First-principles data

intermetallic Ir8Ag (I4/mmm) by PET-OMat-S (machine-learned potential) => energy of formation 0.37 eV per atom
intermetallic AuCo2Sn2 (Pmma) by GGA-PBEsol => energy of formation -0.14 eV per atom
intermetallic MnCoPtAl (F-43m) by SevenNet-l3i5 (machine-learned potential) => energy of formation -0.57 eV per atom
rubidium copper carbide RbCuC2 (P4_2/mmc) by HSE => energy of formation 0.23 eV per atom
cesium rubidium gadolinium oxide CsRb3Gd4O8 (R-3m) by MACE-MPA-0 (machine-learned potential) => energy of formation -2.75 eV per atom
B6CaO12Pb2 (R-3) by HSE => energy of formation -2.40 eV per atom
iron boride Fe2B3 (Cmcm) by GGA-PBEsol => energy of formation -0.27 eV per atom
aluminum silver gold oxide Al2AgAuO4 (P-6m2) by GGA-PBEsol => energy of formation -2.02 eV per atom
intermetallic Nb4Co5Ni3 (Pm) by GGA-PBEsol => energy of formation -0.20 eV per atom
intermetallic Tm5Ni2Tl2 (Pbam) by GGA-PBE => energy of formation -0.36 eV per atom
ordered Rb0.5K0.5C (Cc) by PBEsol+D3 (remark: doubtful: it includes the strain energy of another functional's geometry) => energy of formation 0.38 eV per atom
CrPt3 (I4/mmm), spins ferromagnetic by GGA-PBEsol => energy of formation -0.21 eV per atom
Y2TaNbSi2 (P-4m2) by GGA-PBEsol => energy of formation -0.67 eV per atom
aluminum niobium carbide Al4Nb3C6 (R-3m) by OFR2 (remark: doubtful: it includes the strain energy of another functional's geometry) => energy of formation -0.38 eV per atom
hafnium tantalum carbide HfTa2C (Cmmm) by HSE (remark: doubtful: it includes the strain energy of another functional's geometry) => energy of formation -0.54 eV per atom
calcium yttrium oxide Ca2YO3 (P-3m1) by r²SCAN => energy of formation -3.14 eV per atom